{"formula": "Pt₂Y₂Zn₁₅", "sg": "R-3m", "xc": "r²SCAN", "L* (CIELAB colour)": 81, "CIE 1976 a* coordinate": 4, "CIE 1976 b* coordinate": 4, "C*": 5}
{"formula": "GaIn₃La₂Zn₄", "sg": "P-4m2", "xc": "r²SCAN", "L* (CIELAB colour)": 80, "CIE 1976 a* coordinate": 2, "CIE 1976 b* coordinate": 0.00, "C*": 2}
{"formula": "Hf₆RhTe₂", "sg": "P-62m", "xc": "r²SCAN", "L* (CIELAB colour)": 78, "CIE 1976 a* coordinate": 0.00, "CIE 1976 b* coordinate": 2, "C*": 2}
{"formula": "Cr₂Ni₉W", "sg": "P4/mmm", "xc": "r²SCAN", "L* (CIELAB colour)": 84, "CIE 1976 a* coordinate": 0.00, "CIE 1976 b* coordinate": -1, "C*": 1}